{"formula": "glassy InGaZnO4", "case": "reaction Ga-O + CH3OH → Ga-OCH3 + H-O of one molecule with one Ga-O bond, at one 1.91 Å bond picked for a low transition state, with the attacked Ga bonded to 5 O, and the leaving O to 2 Ga and 1 In at angles of 104° and 105° to the bond, in the product", "xc": "r2SCAN+rVV10", "remark": "a learned potential made the glass; other bonds change too", "net atomic charge on the attacked Ga (Bader) [e]": 1.95, "Bader charge on the leaving O atom [e]": -1.32, "AIM charge on the oxygen atom from the reactant molecule [e]": -1.22, "QTAIM charge of the transferred H atom [e]": 0.66}
{"formula": "glassy Ga2O3", "case": "reaction Ga-O + HBr → Ga-Br + H-O of one molecule with one Ga-O bond, at one 2.01 Å bond picked as typical, with the attacked Ga bonded to 6 O, and the leaving O to 3 Ga at angles of 107° and 131° to the bond, before the molecule comes", "xc": "r2SCAN+rVV10", "remark": "a learned potential made the glass", "net atomic charge on the attacked Ga (Bader) [e]": 2.02, "Bader charge on the leaving O atom [e]": -1.30}